First-principles data

Q: What does r2SCAN+rVV10 give for orthorhombic Y₄SiTe₃ (Cmmm)?
A: The interband part of Im ε(ω) at a photon energy of 3 eV is 5.7 and the interband part of Im ε(ω) at a photon energy of 5 eV is 10.

Task: estimate the r2SCAN result for tetragonal PrMnGe (P4/nmm).
Answer: interband part of Im ε(ω) at a photon energy of 3 eV 14 and interband part of Im ε(ω) at a photon energy of 5 eV 12

Task: estimate the r2SCAN result for BaPt2Ga (P63/mmc).
Answer: interband part of Im ε(ω) at a photon energy of 0.5 eV 87, interband part of Im ε(ω) at a photon energy of 0.75 eV 37, interband part of Im ε(ω) at a photon energy of 1 eV 16, interband part of Im ε(ω) at a photon energy of 1.25 eV 10, interband part of Im ε(ω) at a photon energy of 1.5 eV 12 and interband part of Im ε(ω) at a photon energy of 2 eV 8.2

Task: estimate the r2SCAN result for monoclinic PdPt₃B₂ (Pm).
Answer: interband part of Im ε(ω) at a photon energy of 3 eV 12 and interband part of Im ε(ω) at a photon energy of 5 eV 12

Q: What does r2SCAN give for Rh5AgZn6 (Immm)?
A: The interband part of Im ε(ω) at a photon energy of 0.5 eV is 51, the interband part of Im ε(ω) at a photon energy of 0.75 eV is 23, the interband part of Im ε(ω) at a photon energy of 1 eV is 18, the interband part of Im ε(ω) at a photon energy of 1.25 eV is 17, the interband part of Im ε(ω) at a photon energy of 1.5 eV is 18 and the interband part of Im ε(ω) at a photon energy of 2 eV is 19.

Q: What does r2SCAN give for monoclinic Sr₃Cu₄Zn₄ (C2/m)?
A: The interband part of Im ε(ω) at a photon energy of 3 eV is 4.8 and the interband part of Im ε(ω) at a photon energy of 5 eV is 2.6.

Q: What does r2SCAN give for monoclinic Ba₂AgAu (P2₁/m)?
A: The interband part of Im ε(ω) at a photon energy of 3 eV is 4.9 and the interband part of Im ε(ω) at a photon energy of 5 eV is 4.1.

Task: estimate the r2SCAN+rVV10 result for orthorhombic YBi₃ (Pmm2).
Answer: interband part of Im ε(ω) at a photon energy of 3 eV 14 and interband part of Im ε(ω) at a photon energy of 5 eV 7.6

Q: What does r2SCAN give for tetragonal Ca₂RhAu (P4/mmm)?
A: The interband part of Im ε(ω) at a photon energy of 3 eV is 5.4 and the interband part of Im ε(ω) at a photon energy of 5 eV is 5.4.

Q: What does r2SCAN give for rhombohedral Sc₄RuIr₂ (R-3m)?
A: The interband part of Im ε(ω) at a photon energy of 0.5 eV is 70, the interband part of Im ε(ω) at a photon energy of 0.75 eV is 54, the interband part of Im ε(ω) at a photon energy of 1 eV is 45, the interband part of Im ε(ω) at a photon energy of 1.25 eV is 33, the interband part of Im ε(ω) at a photon energy of 1.5 eV is 23 and the interband part of Im ε(ω) at a photon energy of 2 eV is 13.

Q: What does r2SCAN give for orthorhombic Pd₅Pt₂Cu (Immm)?
A: The interband part of Im ε(ω) at a photon energy of 0.5 eV is 115, the interband part of Im ε(ω) at a photon energy of 0.75 eV is 61, the interband part of Im ε(ω) at a photon energy of 1 eV is 42, the interband part of Im ε(ω) at a photon energy of 1.25 eV is 33, the interband part of Im ε(ω) at a photon energy of 1.5 eV is 24 and the interband part of Im ε(ω) at a photon energy of 2 eV is 17.

Q: What does r2SCAN give for orthorhombic Zn₃Ga₂Al₃ (Cmcm)?
A: The interband part of Im ε(ω) at a photon energy of 3 eV is 9.8 and the interband part of Im ε(ω) at a photon energy of 5 eV is 1.8.

Q: What does r2SCAN+rVV10 give for tetragonal TbZrSb (I4/mmm)?
A: The interband part of Im ε(ω) at a photon energy of 3 eV is 12 and the interband part of Im ε(ω) at a photon energy of 5 eV is 9.9.

Task: estimate the r2SCAN result for CoPd6Zn (P4/mmm).
Answer: interband part of Im ε(ω) at a photon energy of 3 eV 11 and interband part of Im ε(ω) at a photon energy of 5 eV 5.4

Task: estimate the r2SCAN result for TaSn2 (I4/mcm).
Answer: interband part of Im ε(ω) at a photon energy of 0.5 eV 37, interband part of Im ε(ω) at a photon energy of 0.75 eV 31, interband part of Im ε(ω) at a photon energy of 1 eV 28, interband part of Im ε(ω) at a photon energy of 1.25 eV 25, interband part of Im ε(ω) at a photon energy of 1.5 eV 21 and interband part of Im ε(ω) at a photon energy of 2 eV 18

Q: What does r2SCAN give for cubic BaZn₃As₃ (Pm-3n)?
A: The interband part of Im ε(ω) at a photon energy of 0.5 eV is 6.7, the interband part of Im ε(ω) at a photon energy of 0.75 eV is 15, the interband part of Im ε(ω) at a photon energy of 1 eV is 11, the interband part of Im ε(ω) at a photon energy of 1.25 eV is 4.3, the interband part of Im ε(ω) at a photon energy of 1.5 eV is 2.1 and the interband part of Im ε(ω) at a photon energy of 2 eV is 2.9.

Task: estimate the r2SCAN result for tetragonal Ba₂Ag₄AuGa₃ (P-4m2).
Answer: interband part of Im ε(ω) at a photon energy of 0.5 eV 77, interband part of Im ε(ω) at a photon energy of 0.75 eV 56, interband part of Im ε(ω) at a photon energy of 1 eV 33, interband part of Im ε(ω) at a photon energy of 1.25 eV 23, interband part of Im ε(ω) at a photon energy of 1.5 eV 18 and interband part of Im ε(ω) at a photon energy of 2 eV 14

Q: What does r2SCAN give for Sc4C2ON (I-4m2)?
A: The interband part of Im ε(ω) at a photon energy of 3 eV is 5.4 and the interband part of Im ε(ω) at a photon energy of 5 eV is 6.5.

Task: estimate the r2SCAN result for monoclinic Nb₂V₃P₂ (C2/m).
Answer: interband part of Im ε(ω) at a photon energy of 3 eV 19 and interband part of Im ε(ω) at a photon energy of 5 eV 9.9

Task: estimate the r2SCAN result for tetragonal Li₃Pd₄Ge (I4/mmm).
Answer: interband part of Im ε(ω) at a photon energy of 0.5 eV 64, interband part of Im ε(ω) at a photon energy of 0.75 eV 44, interband part of Im ε(ω) at a photon energy of 1 eV 36, interband part of Im ε(ω) at a photon energy of 1.25 eV 28, interband part of Im ε(ω) at a photon energy of 1.5 eV 21 and interband part of Im ε(ω) at a photon energy of 2 eV 16

Q: What does r2SCAN give for ScAg2Zn (F-43m)?
A: The interband part of Im ε(ω) at a photon energy of 3 eV is 7.3 and the interband part of Im ε(ω) at a photon energy of 5 eV is 7.8.

Task: estimate the r2SCAN result for La3Zn3Al8 (Immm).
Answer: interband part of Im ε(ω) at a photon energy of 0.5 eV 71, interband part of Im ε(ω) at a photon energy of 0.75 eV 50, interband part of Im ε(ω) at a photon energy of 1 eV 45, interband part of Im ε(ω) at a photon energy of 1.25 eV 41, interband part of Im ε(ω) at a photon energy of 1.5 eV 33 and interband part of Im ε(ω) at a photon energy of 2 eV 30

Q: What does r2SCAN give for tetragonal Zr₄FePt (I422)?
A: The interband part of Im ε(ω) at a photon energy of 0.5 eV is 121, the interband part of Im ε(ω) at a photon energy of 0.75 eV is 73, the interband part of Im ε(ω) at a photon energy of 1 eV is 56, the interband part of Im ε(ω) at a photon energy of 1.25 eV is 43, the interband part of Im ε(ω) at a photon energy of 1.5 eV is 30 and the interband part of Im ε(ω) at a photon energy of 2 eV is 22.

Q: What does r2SCAN give for monoclinic VNi₂Ir₈ (C2/m)?
A: The interband part of Im ε(ω) at a photon energy of 0.5 eV is 221, the interband part of Im ε(ω) at a photon energy of 0.75 eV is 133, the interband part of Im ε(ω) at a photon energy of 1 eV is 96, the interband part of Im ε(ω) at a photon energy of 1.25 eV is 75, the interband part of Im ε(ω) at a photon energy of 1.5 eV is 60 and the interband part of Im ε(ω) at a photon energy of 2 eV is 40.

Task: estimate the r2SCAN result for trigonal Y₂NiGa₃ (P3m1).
Answer: interband part of Im ε(ω) at a photon energy of 3 eV 12 and interband part of Im ε(ω) at a photon energy of 5 eV 9.4

Q: What does r2SCAN give for monoclinic Hf₃Zr₂Bi₂ (C2/m)?
A: The interband part of Im ε(ω) at a photon energy of 3 eV is 16 and the interband part of Im ε(ω) at a photon energy of 5 eV is 11.

Task: estimate the r2SCAN result for hexagonal Zr₃Cu₂In₃ (P-62m).
Answer: interband part of Im ε(ω) at a photon energy of 0.5 eV 25, interband part of Im ε(ω) at a photon energy of 0.75 eV 22, interband part of Im ε(ω) at a photon energy of 1 eV 29, interband part of Im ε(ω) at a photon energy of 1.25 eV 43, interband part of Im ε(ω) at a photon energy of 1.5 eV 35 and interband part of Im ε(ω) at a photon energy of 2 eV 21

Task: estimate the r2SCAN result for LaYRhPd (F-43m).
Answer: interband part of Im ε(ω) at a photon energy of 3 eV 11 and interband part of Im ε(ω) at a photon energy of 5 eV 8.0

Q: What does r2SCAN give for trigonal Zr₂Ni₃AuAl₂ (P3m1)?
A: The interband part of Im ε(ω) at a photon energy of 3 eV is 18 and the interband part of Im ε(ω) at a photon energy of 5 eV is 9.4.

Task: estimate the r2SCAN result for cubic Pt₂B (Fm-3m).
Answer: interband part of Im ε(ω) at a photon energy of 0.5 eV 13, interband part of Im ε(ω) at a photon energy of 0.75 eV 11, interband part of Im ε(ω) at a photon energy of 1 eV 12, interband part of Im ε(ω) at a photon energy of 1.25 eV 14, interband part of Im ε(ω) at a photon energy of 1.5 eV 14 and interband part of Im ε(ω) at a photon energy of 2 eV 17

Q: What does r2SCAN give for Y2ScAs3 (P-3m1)?
A: The interband part of Im ε(ω) at a photon energy of 0.5 eV is 1.7, the interband part of Im ε(ω) at a photon energy of 0.75 eV is 0.23, the interband part of Im ε(ω) at a photon energy of 1 eV is 3.6, the interband part of Im ε(ω) at a photon energy of 1.25 eV is 13, the interband part of Im ε(ω) at a photon energy of 1.5 eV is 14 and the interband part of Im ε(ω) at a photon energy of 2 eV is 11.

Q: What does r2SCAN give for monoclinic In₂Hf₃S₆ (C2/m)?
A: The interband part of Im ε(ω) at a photon energy of 3 eV is 11 and the interband part of Im ε(ω) at a photon energy of 5 eV is 5.7.